rev-vdW-DF2 predicts that Nb7MoN8 (Pmm2, no. 25) has a calculated band gap of 0.00 eV. MACE-MPA-0 (machine-learned potential) predicts that PdCdInZn (P4mm, no. 99) has an energy of formation of -0.21 eV/atom.